Calculated properties

step in which adsorbed TiI4 and adsorbed SiI3 react to give adsorbed TiI3 and adsorbed SiI4 on Si-terminated C54-TiSi2(111) / RPBE//rev-vdW-DF2 (remark: this method puts whole depositions too far uphill) / reaction energy at infinite separation of the adsorbed species: 0.42 eV
COOH* → CO* + OH* on N/Ti-terminated TiN(100) / r2SCAN+rVV10//rev-vdW-DF2 (remark: not checked against measurements) / reaction energy at infinite separation of the adsorbed species: -0.42 eV
amorphous hydrogenated silicon carbonitride (a-SiCN:H) containing 39 at.% hydrogen (Si36N22C28H54 model), reaction Si-C + HBr → Si-Br + H-C of one molecule with one Si-C bond, lowest found in a search over such bonds / r2SCAN+rVV10 (remark: this method missed its lab check on reaction energies; the glass is a bond-switching model) / reaction energy relative to the gas-phase molecule and the pristine glass (negative = exothermic): -1.58 eV
clean molybdenum (110) surface, reaction Mo(NtBu)2(NMe2)2 → Mo(NtBu)2(NMe2)* + NMe2* (Mo(NtBu)2(NMe2)2 = bis(tert-butylimido)bis(dimethylamido)molybdenum) at a full inhibitor layer of aniline (bound by aniline → C6H6N* + ½ H2; 2.6 per nm²), less one molecule per cell,, 1.54 nm² cell / r2SCAN+rVV10 (remark: not checked against measurements; a product has no bond to the surface, and might desorb) / energy of the adsorbed products relative to the separated reactants: -1.22 eV
reaction AlBr* → Al* + Br* on Al-terminated γ-TiAl(110) / optB88-vdW//rev-vdW-DF2 (remark: this method puts whole depositions too far uphill) / reaction energy at infinite separation of the adsorbed species: 0.79 eV
otherwise chlorine-terminated Si(001)-2×1 surface, reaction In(CH3)3(g) → In(CH3)2* + CH3* (dissociative adsorption) at the two atoms of one dimer (bare Si and bare Si), 2.36 nm² cell / HSE06-D3(BJ)//r2SCAN+rVV10 (remark: not checked against measurements) / E_rxn of the product vs. separated reactants: -3.63 eV
β-Si3N4(0001) terminated with 6.0 NH2 and 6.0 NH groups per nm², reaction N-H* + N-Hf(NEtMe)3* → (N)2Hf(NEtMe)2* + HNEtMe (later ligand exchange; following N-H* + Hf(NEtMe)4 → N-Hf(NEtMe)3* + HNEtMe; the grafted Hf is bonded to one NH and one NH2 of the surface), 1.50 nm² cell / r2SCAN+rVV10 (remark: not checked against measurements) / E_rxn to fully separated products: 0.44 eV / E_rxn to the isolated products, best site sampled: 0.34 eV / reaction energy to the adsorbed products, before desorption: -0.02 eV / product desorption energy: 0.46 eV
reaction Si2Cl6* → SiCl2SiCl3* + Cl* on Si-terminated CoSi2(111) precovered with 2.0 Co(Cp) per nm², 1.49 nm² cell / r2SCAN+rVV10//rev-vdW-DF2 (remark: not checked against measurements) / reaction energy at infinite separation of the adsorbed species: -1.77 eV
dissociation of adsorbed CH3C(CH)CH3 into adsorbed CH3C(C)CH3 and H on Ru(10-15) / RPBE//rev-vdW-DF2 (remark: not checked against measurements) / reaction energy at infinite separation of the adsorbed species: -0.10 eV
clean tungsten (110) surface, reaction Hf(MeCp)2Me(OMe) → C14H19HfO* + H* (by C-H scission; Hf(MeCp)2Me(OMe) = methoxo(methyl)bis(methylcyclopentadienyl)hafnium) at a full inhibitor layer of (dimethylamino)trimethylsilane (bound by SiMe3(NMe2) → SiC5H14N* + ½ H2; 2.0 per nm²), 1.48 nm² cell / rev-vdW-DF2//r2SCAN+rVV10 (remark: not checked against measurements; the inhibitors move aside, over an unknown barrier) / energy of the adsorbed products relative to the separated reactants: -0.32 eV
Si0.5Ge0.5(100)-(2×1), with one H on each dimer atom, reaction Si-H* + BCl3 → Si-Cl* + BHCl2, 1.22 nm² cell / HSE06-D3(BJ)//r2SCAN+rVV10 (remark: not checked against measurements; one random arrangement of the alloy) / energy of the adsorbed products relative to the separated reactants: -0.52 eV / reaction energy including product desorption, relative to the separated reactants: -0.29 eV / by-product desorption energy: 0.23 eV
CHNH2* → NH2* + CH* on Al/Co-terminated CoAl(110) / optB88-vdW//rev-vdW-DF2 (remark: not checked against measurements) / reaction energy at infinite separation of the adsorbed species: -0.69 eV
CH3NCH2CH* → CH3N* + CH2CH* on Ni/Si-terminated NiSi(111) / rev-vdW-DF2 (remark: not checked against measurements) / reaction energy at infinite separation of the adsorbed species: -0.58 eV
hydroxylated alpha-Al2O3 (0001) surface with 15.3 bridging OH groups per square nanometre, reaction O-H* + Si2Cl6 → O-Si(SiCl3)Cl2* + HCl (first ligand exchange; SiCl3 = trichlorosilyl), 1.37 nm² cell / ωB97M-V//r2SCAN+rVV10 (remark: not checked against measurements) / energy of reaction from isolated reactants to isolated products, at the best site identified: -1.09 eV
Si-rich hydrogenated amorphous silicon nitride (a-SiN:H, 13 at.% H, Si52N56H16 supercell), reaction Si-Si + H2O → Si-OH + H-Si of one molecule with one Si-Si bond, lowest found in a search over such bonds / rev-vdW-DF2 on r2SCAN+rVV10 geometries (remark: the same calculation in r2SCAN+rVV10 missed its lab check on reaction energies; the glass is a bond-switching model) / reaction energy relative to the gas-phase molecule and the pristine glass (negative = exothermic): -2.77 eV
clean copper (111) surface, reaction HfCl4 → HfCl3* + Cl* at a full inhibitor layer of butyl(dimethylamino)dimethylsilane (bound by SiMe2(nBu)(NMe2) → SiC8H20N* + ½ H2; 1.3 per nm²), 1.48 nm² cell / r2SCAN+rVV10 (remark: not checked against measurements) / energy of the adsorbed products relative to the separated reactants: -0.97 eV
reaction of adsorbed Al(CH3) with adsorbed H to form adsorbed Al and adsorbed CH4 on Co(0001) / r2SCAN+rVV10//rev-vdW-DF2 (remark: this method puts whole depositions too far uphill) / reaction energy at infinite separation of the adsorbed species: 1.08 eV
MoO2Cl2_ads → MoOCl2_ads + O_ads on silicon-terminated Mo5Si3(110) / RPBE//rev-vdW-DF2 (remark: this method puts whole depositions too far uphill) / reaction energy at infinite separation of the adsorbed species: -1.00 eV
dissociation of SiCl2F* into SiClF* and Cl* on Si-terminated hexagonal MoSi2(10-11) / RPBE//rev-vdW-DF2 (remark: not checked against measurements) / reaction energy at infinite separation of the adsorbed species: -0.54 eV
the reaction SiH2OH* → SiHOH* + H* on Si-terminated Mo3Si(110) / optB88-vdW//rev-vdW-DF2 (remark: not checked against measurements) / reaction energy at infinite separation of the adsorbed species: 0.11 eV
methyl-functionalized amorphous SiO2 (model of SiOCH) with 2.8 Si-CH3/nm² and 1.4 OH/nm², reaction O-H* + SiHCl3 → O-SiCl3* + H2, 1.45 nm² cell / optB88-vdW//r2SCAN+rVV10 (remark: not checked against measurements; one patch of a glass that a learned potential made; the slab may have a lower form) / energy of the adsorbed products relative to the separated reactants: -1.49 eV / reaction energy including product desorption, relative to the separated reactants: -1.36 eV / by-product desorption energy: 0.13 eV
reaction Ir(CH2CHCHCH2)(Cp)* + O* → Ir(CH2CHCHCH2)* + cyclo[CH(O)CHCHCHCH]* on Ir(111) / optB88-vdW//rev-vdW-DF2 (remark: this method puts whole depositions too far uphill) / reaction energy at infinite separation of the adsorbed species: -2.45 eV
*SiH3N(C(CH3)(NCH3))(CH3) → *SiH2N(C(CH3)(NCH3))(CH3) + *H on CoSi(100) (Co/Si-term.) / RPBE//rev-vdW-DF2 (remark: not checked against measurements) / reaction energy at infinite separation of the adsorbed species: -0.19 eV
surface reaction cyclo[CCCH2CH2CCHCHCH2](ads) → cyclo[CCCH2CHCCHCHCH2](ads) + H(ads) on Rh(211) / RPBE//rev-vdW-DF2 (remark: not checked against measurements) / reaction energy at infinite separation of the adsorbed species: -0.01 eV
amorphous Ta3N5, reaction Ta-N + HF → Ta-F + H-N of one molecule with one Ta-N bond, at one 2.07 Å bond picked as typical, with the attacked Ta bonded to 5 N, and the leaving N to 3 Ta at angles of 103° and 121° to the bond / r2SCAN on r2SCAN+rVV10 geometries (remark: the same calculation in r2SCAN+rVV10 missed its lab check on reaction energies; a learned potential made the glass; other bonds change too; the search is unsure in glasses with a metal; the molecule splits at another bond first; the attacked bond doesn't fully break) / reaction energy relative to the gas-phase molecule and the pristine glass (negative = exothermic): -0.48 eV
fluorinated (-111) facet of m-ZrO2 carrying 18.0 F per square nanometre, etch step *ZrF5 + *O + HF(g) + H2O(g) → *ZrF5-F + *O-H + H2O(g) (HF splitting its H-F bond over ZrF5 and O, with H2O as the proton's relay), 1.33 nm² cell / r2SCAN+rVV10 (remark: not checked against measurements; other bonds change too; the product isn't quite the equation's; the surface is metastable, as it has a lower form) / reaction energy at infinite separation of both reactants and products: -0.01 eV
N(CH3)2_ads → CH3NCH2_ads + H_ads on aluminum-terminated RuAl(100) / r2SCAN+rVV10//rev-vdW-DF2 (remark: not checked against measurements) / reaction energy at infinite separation of the adsorbed species: 0.68 eV
CH3C(ads) → CH3(ads) + C(ads) on Al-terminated Al3Ti(110) / optB88-vdW//rev-vdW-DF2 (remark: not checked against measurements) / reaction energy at infinite separation of the adsorbed species: 0.69 eV
reaction NiCp(NO)* → Ni(Cp)* + NO* on Al/Ni-terminated NiAl(110) / r2SCAN+rVV10//rev-vdW-DF2 (remark: this method puts whole depositions too far uphill) / reaction energy at infinite separation of the adsorbed species: 0.05 eV
a-HfO2 with a surface OH coverage of 6.7 per nm², reaction O-H* + Hf(NEtMe)4 → O-Hf(NEtMe)3* + HNEtMe (Hf(NEtMe)4 = tetrakis(ethylmethylamido)hafnium) at a full inhibitor layer of (dimethylamino)trimethylsilane (bound by SiMe3(NMe2) + H* → SiC3H9* + C2H7N; 2.5 per nm²), 1.19 nm² cell / optB88-vdW//r2SCAN+rVV10 (remark: not checked against measurements; a surface atom is drawn up, over an unknown barrier; one patch of a glass that a learned potential made) / energy of the adsorbed products relative to the separated reactants: -0.81 eV
surface reaction cyclo[CH2CH2CH2CH2CH]* → cyclo[CH2CH2CH2CHCH]* + H* over the Si-terminated (10-12) plane of TaSi2 / rev-vdW-DF2 (remark: not checked against measurements) / reaction energy at infinite separation of the adsorbed species: 0.25 eV
dissociation of SiHN(C(CH3)(NCH(CH3)2))(CH(CH3)2)* into SiN(C(CH3)(NCH(CH3)2))(CH(CH3)2)* and H* on Ni-terminated δ-Ni2Si(100) (b < a < c setting) / RPBE//rev-vdW-DF2 (remark: not checked against measurements; the surface itself rearranges) / reaction energy at infinite separation of the adsorbed species: -0.48 eV